ε-Ag$_{3}$Sn [#59], single yttrium impurity atom
functional: r2SCAN meta-GGA
remark: it replaces Ag; with a chemical potential of 0.0 eV for the replaced atom
solution energy E$_{sol}$ (elemental solute reference): -1.01 eV

B$_{6}$Y [#221], single aluminum impurity atom
functional: r2SCAN meta-GGA
remark: it replaces Y; with a chemical potential of -3.23 eV for the replaced atom
solution energy E$_{sol}$ (elemental solute reference): 1.56 eV

1T-HfTe$_{2}$, single copper impurity atom
functional: r2SCAN+rVV10
remark: it replaces Hf; with a chemical potential of -2.89 eV for the replaced atom
solution energy E$_{sol}$ (elemental solute reference): 1.16 eV

tetragonal WSi2 [I4/mmm], dilute Ba solute
functional: r2SCAN meta-GGA
remark: it replaces Si; with a chemical potential of -0.46 eV for the replaced atom
solution energy E$_{sol}$ (elemental solute reference): 7.69 eV

φ-Al$_{10}$Mn$_{3}$, single lanthanum impurity atom
functional: r2SCAN meta-GGA
remark: it replaces Al; with a chemical potential of -0.1 eV for the replaced atom
solution energy E$_{sol}$ (elemental solute reference): 1.08 eV

Bi$_{2}$In$_{2}$Y$_{5}$ [#64], single silicon impurity atom
functional: r2SCAN+rVV10
remark: it replaces In; with a chemical potential of -1.31 eV for the replaced atom
solution energy E$_{sol}$ (elemental solute reference): -1.58 eV

Cr$_{2}$N [#162], single sulfur impurity atom
functional: r2SCAN meta-GGA
remark: it replaces N; with a chemical potential of -1.72 eV for the replaced atom
solution energy E$_{sol}$ (elemental solute reference): 0.53 eV

B27 SiTi, single zirconium impurity atom
functional: r2SCAN meta-GGA
remark: it replaces Ti; with a chemical potential of -1.54 eV for the replaced atom
solution energy E$_{sol}$ (elemental solute reference): -1.59 eV

beta-ZrSi [Cmcm], dilute B solute on Si's site
functional: r2SCAN meta-GGA
remark: with a chemical potential of -1.24 eV for the replaced atom
solution energy E$_{sol}$ (elemental solute reference): -0.44 eV

NiPdSi$_{2}$ [#11], single antimony impurity atom
functional: r2SCAN meta-GGA
remark: it replaces Si; with a chemical potential of -0.09 eV for the replaced atom
solution energy E$_{sol}$ (elemental solute reference): 0.95 eV

TiTaN2 [P4/mmm], dilute Co solute
functional: r2SCAN meta-GGA
remark: it replaces Ta; with a chemical potential of -1.56 eV for the replaced atom
solution energy E$_{sol}$ (elemental solute reference): -0.24 eV

C49 Si$_{2}$Zr, dilute boron on the silicon site
functional: r2SCAN meta-GGA
remark: with a chemical potential of -0.01 eV for the replaced atom
solution energy E$_{sol}$ (elemental solute reference): 0.25 eV

Mn [#217], single silicon impurity atom
functional: r2SCAN meta-GGA
remark: it replaces Mn
solution energy E$_{sol}$ (elemental solute reference): -1.01 eV
misfit volume ΔV: -4.6 Å³ per solute atom

Ta2N [P-31m], dilute F solute on N's site
functional: r2SCAN meta-GGA
remark: with a chemical potential of -3.08 eV for the replaced atom
solution energy E$_{sol}$ (elemental solute reference): -0.44 eV

NbAs [I41md], dilute Pd solute
functional: r2SCAN meta-GGA
remark: it replaces Nb; with a chemical potential of -1.35 eV for the replaced atom
solution energy E$_{sol}$ (elemental solute reference): 1.30 eV

In$_{3}$Zr [#139], single copper impurity atom
functional: r2SCAN meta-GGA
remark: it replaces In; with a chemical potential of -0.13 eV for the replaced atom
solution energy E$_{sol}$ (elemental solute reference): 0.78 eV

CaGaN [#129], single tantalum impurity atom
functional: r2SCAN meta-GGA
remark: it replaces Ca; with a chemical potential of -1.28 eV for the replaced atom
solution energy E$_{sol}$ (elemental solute reference): -2.23 eV

Al$_{3}$C$_{5}$Hf$_{3}$ [#194], single molybdenum impurity atom
functional: r2SCAN meta-GGA
remark: it replaces Hf; with a chemical potential of -2.23 eV for the replaced atom
solution energy E$_{sol}$ (elemental solute reference): 0.24 eV

GePtSr [#198], single yttrium impurity atom
functional: r2SCAN meta-GGA
remark: it replaces Sr; with a chemical potential of -1.69 eV for the replaced atom
solution energy E$_{sol}$ (elemental solute reference): -1.48 eV

L10 NiPt [P4/mmm], dilute Ru solute
functional: r2SCAN meta-GGA
remark: it replaces Ni; with a chemical potential of -0.16 eV for the replaced atom
solution energy E$_{sol}$ (elemental solute reference): 0.42 eV

NiBi3 [Pnma], dilute Mn solute
functional: r2SCAN+rVV10
remark: it replaces Bi; with a chemical potential of 0.0 eV for the replaced atom
solution energy E$_{sol}$ (elemental solute reference): 0.13 eV

tetragonal Mo5Si3 [I4/mcm], dilute Cr solute
functional: r2SCAN meta-GGA
remark: it replaces Mo; with a chemical potential of -0.31 eV for the replaced atom
solution energy E$_{sol}$ (elemental solute reference): -0.16 eV

orthorhombic PtSi [#62], single zinc impurity atom
functional: r2SCAN meta-GGA
remark: it replaces Si; with a chemical potential of -0.44 eV for the replaced atom
solution energy E$_{sol}$ (elemental solute reference): -1.05 eV

NiSi [#59], single gallium impurity atom
functional: r2SCAN meta-GGA
remark: it replaces Si; with a chemical potential of -0.16 eV for the replaced atom
solution energy E$_{sol}$ (elemental solute reference): -0.09 eV